Simulation summary

formula; case; theory; remark; result
amorphous indium-zinc oxide (1:3 In:Zn); "Zn atom (bonded to 4 O; 3.15 Å from the defect) at an O vacancy (charge 0; the missing O was bonded to 1 In and 3 Zn; nearest metals Zn at 1.6 Å, Zn at 1.8 Å, In at 1.9 Å, Zn at 3.1 Å and Zn at 3.2 Å)"; HSE06 on r²SCAN geometries; "such values missed their lab check; a learned potential made the glass; it may ionize in a larger cell"; ⁶⁷Zn quadrupole coupling constant (C_Q) -19.3 MHz
a-InGaZnO4 at a low density of 4.75 g/cm³; Zn atom (bonded to 3 O at 1.86 to 1.97 Å), defect-free, quenched sample 1; HSE06 on r²SCAN geometries; "such values missed their lab check; a learned potential made the glass"; ⁶⁷Zn quadrupole coupling constant (C_Q) 50.6 MHz
amorphous 1:1:2 indium-gallium-zinc oxide; "Zn atom (bonded to 4 O; 3.30 Å from the defect) at interstitial H (charge -1; as H on metal; nearest metals Ga at 1.6 Å, Zn at 2.1 Å, Zn at 3.0 Å, In at 3.2 Å and Zn at 3.3 Å)"; HSE06 on r²SCAN geometries; "such values missed their lab check; a learned potential made the glass; usually not the lowest form at this charge; includes a lasting rearrangement of the glass"; ⁶⁷Zn quadrupole coupling constant (C_Q) 13.1 MHz
amorphous gallium-zinc oxide (1:1 Ga:Zn); "Zn atom (bonded to 4 O; 3.57 Å from the defect) at an O vacancy holding two H (charge +2; as one H on metal and a hydroxyl; the missing O was bonded to 2 Ga and 1 Zn; nearest metals Ga at 1.7 Å, Ga at 2.1 Å, Zn at 2.2 Å, Zn at 3.3 Å and Zn at 3.5 Å)"; r2SCAN; "such values missed their lab check; a learned potential made the glass"; "⁶⁷Zn quadrupole coupling constant (C_Q) -25.2 MHz; EFG asymmetry parameter η 0.68"
amorphous 1:1:4 indium-gallium-zinc oxide; "Zn atom (bonded to 4 O; 2.53 Å from the defect) at interstitial H (charge -1; as a hydroxyl; nearest metals Zn at 2.5 Å, Zn at 2.5 Å, Zn at 2.5 Å, Zn at 2.6 Å and Zn at 3.1 Å)"; HSE06 on r²SCAN geometries; "such values missed their lab check; a learned potential made the glass; metals trap two of the electrons, and in HSE06 such forms are almost never as stable as charge +1"; ⁶⁷Zn quadrupole coupling constant (C_Q) 18.7 MHz
amorphous 1:3:6 indium-gallium-zinc oxide; Zn atom (bonded to 4 O at 1.91 to 2.12 Å), defect-free, quenched sample 1; LAK on r²SCAN geometries; "such values missed their lab check; a learned potential made the glass"; ⁶⁷Zn quadrupole coupling constant (C_Q) 22.3 MHz
amorphous gallium-zinc oxide (1:2 Ga:Zn); Zn atom (bonded to 4 O at 1.90 to 2.15 Å), defect-free, quenched sample 2; r2SCAN; "such values missed their lab check; a learned potential made the glass"; "⁶⁷Zn quadrupole coupling constant (C_Q) 27.5 MHz; EFG asymmetry parameter η 0.66"
amorphous 5:1:6 indium-gallium-zinc oxide; "Zn atom (bonded to 4 O; to 5 O without the defect; 3.42 Å from the defect) at interstitial H (charge -1; as a hydroxyl; nearest metals Zn at 2.3 Å, In at 2.6 Å, In at 2.8 Å, Zn at 2.9 Å and In at 2.9 Å)"; LAK on r²SCAN geometries; "such values missed their lab check; a learned potential made the glass; it may ionize in a larger cell; metals trap two of the electrons, and in HSE06 such forms are almost never as stable as charge +1"; ⁶⁷Zn quadrupole coupling constant (C_Q) 33.0 MHz
amorphous indium-zinc oxide (1:1 In:Zn); "Zn atom (bonded to 4 O; 3.94 Å from the defect) at an O vacancy (charge 0; the missing O was bonded to 2 In and 1 Zn; nearest metals In at 1.7 Å, Zn at 2.0 Å, In at 2.2 Å, In at 3.1 Å and Zn at 3.8 Å)"; HSE06 on r²SCAN geometries; "such values missed their lab check; a learned potential made the glass"; ⁶⁷Zn quadrupole coupling constant (C_Q) 28.2 MHz
amorphous gallium-zinc oxide (1:5 Ga:Zn); Zn atom (bonded to 4 O at 1.93 to 2.05 Å) (the higher in coupling of 2 such), defect-free, quenched sample 2; HSE06 on r²SCAN geometries; "such values missed their lab check; a learned potential made the glass"; ⁶⁷Zn quadrupole coupling constant (C_Q) 21.3 MHz
amorphous 2:3:1 indium-gallium-zinc oxide; Zn atom (bonded to 4 O at 1.92 to 2.24 Å), defect-free, quenched sample 2; LAK on r²SCAN geometries; "such values missed their lab check; a learned potential made the glass"; ⁶⁷Zn quadrupole coupling constant (C_Q) 29.7 MHz